Ru [P63/mmc], free-standing 0.94 nm diameter [2-1-10] nanowire, 14 atoms per repeat; DFT (r2SCAN) (remark: not checked against measurements; magnetic here, unlike the bulk, perhaps spuriously); excess energy with respect to bulk at 0 K: 1.183 eV atom⁻¹; surface excess energy based on nominal area at 0 K: 3.30 J m-2
NiAl [Pm-3m, no. 221], freestanding (110) thin film (t = 0.4 nm), 2 ML thick; PBEsol on rescaled r2SCAN geometries (remark: not checked against measurements); excess energy with respect to bulk at 0 K: 0.678 eV atom⁻¹; surface excess energy based on nominal area at 0 K: 1.87 J m-2
W [Im-3m, no. 229], freestanding nanowire (growth direction [100], diameter 0.62 nm), 6 atoms per unit cell; DFT (r2SCAN) (remark: not checked against measurements); excess energy with respect to bulk at 0 K: 2.356 eV atom⁻¹; surface excess energy based on nominal area at 0 K: 3.66 J m-2
Os [P63/mmc], free-standing 0.65 nm thick (0001) film, 3 atomic layers; RPBE on rescaled r2SCAN geometries (remark: not checked against measurements); excess energy with respect to bulk at 0 K: 0.725 eV atom⁻¹; surface excess energy based on nominal area at 0 K: 2.63 J m-2
Rh [Fm-3m], free-standing 0.44 nm diameter [110] nanowire, 3 atoms per repeat; RPBE on rescaled r2SCAN geometries (remark: not checked against measurements; the relaxation wasn't fully converged); excess energy with respect to bulk at 0 K: 1.776 eV atom⁻¹; surface excess energy based on nominal area at 0 K: 2.23 J m-2
RhSi [P213], free-standing 1.07 nm diameter [110] nanowire, 46 atoms per repeat, as Rh23Si23; RPBE on rescaled r2SCAN geometries (remark: not checked against measurements); excess energy with respect to bulk at 0 K: 0.480 eV atom⁻¹; surface excess energy based on nominal area at 0 K: 1.56 J m-2
IrSi [Pnma, no. 62], freestanding nanowire (growth direction [100], diameter 0.95 nm), modeled as a periodic Ir$_{14}$Si$_{14}$ cell of 28 atoms; DFT (r2SCAN) (remark: not checked against measurements); excess energy with respect to bulk at 0 K: 0.790 eV atom⁻¹; surface excess energy based on nominal area at 0 K: 2.13 J m-2
Ir [Fm-3m], free-standing 1.73 nm thick (100) film, 9 atomic layers; RPBE on rescaled r2SCAN geometries (remark: not checked against measurements); excess energy with respect to bulk at 0 K: 0.273 eV atom⁻¹; surface excess energy based on nominal area at 0 K: 2.61 J m-2
TiAl [P4/mmm, no. 123], freestanding (110) thin film (t = 0.7 nm), orientation relative to the four-atom cell axes, 5 atomic planes with aluminum as the outermost plane on each side; RPBE on rescaled r2SCAN geometries (remark: not checked against measurements); formation energy per atom relative to the bulk compound at 0 K (chemical potential of excess atoms taken from aluminum metal): 0.340 eV atom⁻¹; surface energy per nominal area at 0 K (excess atoms referenced to Al metal): 1.17 J m-2
NbSi$_2$ [P6$_2$22, no. 180], freestanding (10-10) thin film (t = 0.37 nm), atomic layers: 5, termination: Si on both faces, as-cut spacing to next Si layer: 0.66 Å; PBEsol on rescaled r2SCAN geometries (remark: not checked against measurements); energy per atom relative to the bulk crystal at 0 K (excess atoms referenced to diamond-structure Si): 0.871 eV atom⁻¹; surface energy per nominal area at 0 K (excess atoms referenced to diamond-cubic Si): 1.78 J m-2
PtAl [P2$_1$3, no. 198], freestanding nanowire (growth direction [100], diameter 1.2 nm), modeled as a periodic Al$_{19}$Pt$_{19}$ cell of 38 atoms; PBEsol on rescaled r2SCAN geometries (remark: not checked against measurements); excess energy with respect to bulk at 0 K: 0.591 eV atom⁻¹; surface excess energy based on nominal area at 0 K: 1.97 J m-2
NbAs [I4$_1$md, no. 109], freestanding nanowire (growth direction [100], diameter 0.44 nm), modeled as a periodic NbAs$_2$ cell of 3 atoms; PBEsol on rescaled r2SCAN geometries (remark: not checked against measurements); formation energy per atom relative to the bulk compound at 0 K (chemical potential of excess atoms taken from gray As): 1.544 eV atom⁻¹; 0 K surface excess energy per nominal area with a grey arsenic reservoir for off-stoichiometric atoms: 1.57 J m-2
RuSi [Pm-3m, no. 221], freestanding nanowire (growth direction [110], diameter 0.48 nm), modeled as a periodic Ru$_3$Si$_3$ cell of 6 atoms; PBEsol on rescaled r2SCAN geometries (remark: not checked against measurements); excess energy with respect to bulk at 0 K: 1.770 eV atom⁻¹; surface excess energy based on nominal area at 0 K: 2.75 J m-2
Au [Fm-3m, no. 225], freestanding nanowire (growth direction [110], diameter 1.04 nm), 14 atoms per unit cell; RPBE on rescaled r2SCAN geometries (remark: not checked against measurements); excess energy with respect to bulk at 0 K: 0.287 eV atom⁻¹; surface excess energy based on nominal area at 0 K: 0.65 J m-2
MoP [P-6m2, no. 187], freestanding nanowire (growth direction [0001], diameter 0.59 nm), modeled as a periodic Mo$_3$P$_3$ cell of 6 atoms; RPBE on rescaled r2SCAN geometries (remark: not checked against measurements); excess energy with respect to bulk at 0 K: 0.940 eV atom⁻¹; surface excess energy based on nominal area at 0 K: 1.52 J m-2
Nb [Im-3m], free-standing 1.97 nm diameter [111] nanowire, 48 atoms per repeat; DFT (r2SCAN) (remark: not checked against measurements); excess energy with respect to bulk at 0 K: 0.533 eV atom⁻¹; surface excess energy based on nominal area at 0 K: 2.30 J m-2